When CaO8Sb2V (Cmmm) is calculated with r2SCAN+U and HSE06, the static dielectric constant ε_0 is 21.9.